DFT results

HSE06 hybrid DFT predicts that a Va(Ta) (q = 0) center (site 2 of 2) in ordered Ta0.375Nb0.625 in P4/mmm (32-site supercell) has a density of states within about 0.4 eV of the Fermi level of 1.134 states/eV per atom.
r2SCAN meta-GGA predicts that an O(i) (q = 0) center in WCu4 in Pm (30-site supercell) has a density of states within about 0.4 eV of the Fermi level of 0.476 states/eV per atom.
r2SCAN meta-GGA predicts that a S(N) center in Ti4MoC4N in R-3m (1 out of 4) has a density of states within about 0.4 eV of the Fermi level of 0.363 states/eV per atom.
HSE06 hybrid DFT gives a Va(In) (q = 0) center (site 4 of 5) in Ba2AgIn7 in P-4m2 (30-site supercell) (remark: doubtful: a label or description may not fit the structure that was computed) a density of states within about 0.4 eV of the Fermi level of 0.368 states/eV per atom.
r2SCAN+rVV10 predicts that a neutral Sc interstitial in Sc3Ge2 in R-3 (30-atom cell) has a density of states within about 0.4 eV of the Fermi level of 0.710 states/eV per atom.
TASK gives a Va(Ta) (q = 0) center (site 2 of 2) in Ta3Mo5 in P4/mmm (32-site supercell) a density of states within about 0.4 eV of the Fermi level of 0.637 states/eV per atom.
DFT-LDA gives an In(i) (q = 0) center in SrIn5 in F-43m (24-site supercell) a density of states within about 0.4 eV of the Fermi level of 0.484 states/eV per atom.
N12 predicts that Ta4VMo in I4/mmm has a density of states within about 0.4 eV of the Fermi level of 1.254 states/eV per atom and an energy of mixing from Ta2Mo and Ta2V in the P4/mmm structure of 2.673 meV/atom.
HSE06 hybrid DFT predicts that Hf5TaC6 in C2/m has a density of states within about 0.4 eV of the Fermi level of 0.127 states/eV per atom.
r2SCAN meta-GGA gives Sr substituting for La in CaLaCo4Ge4 in P4/mmm (1 in 4) a density of states within about 0.4 eV of the Fermi level of 0.586 states/eV per atom.
HSE06 hybrid DFT gives an Au(Ag) center in Ba3MgAg2 in P4/mmm (1 out of 8) a density of states within about 0.4 eV of the Fermi level of 0.797 states/eV per atom.
SCAN+rVV10 gives SrPd2In in Pmmn a density of states within about 0.4 eV of the Fermi level of 0.357 states/eV per atom.
MGGAC predicts that a Ge(Mn) center in MnAl6 in Cmcm (1 out of 6) has a density of states within about 0.4 eV of the Fermi level of 0.312 states/eV per atom.
HSE06 hybrid DFT gives a Sb(Ge) center in Ca5GaGe2 in I4/mcm (1 out of 8) a density of states within about 0.4 eV of the Fermi level of 0.458 states/eV per atom.
DFT (PBEsol) predicts that an As(Bi) center in LaAu9Bi2 in C2/m (1 out of 6) has a density of states within about 0.4 eV of the Fermi level of 0.411 states/eV per atom.
HISS predicts that a Li(Sn) center (site 1 of 7) in CdSn7O8 in P4mm (1 out of 14) has a density of states within about 0.4 eV of the Fermi level of 0.104 states/eV per atom.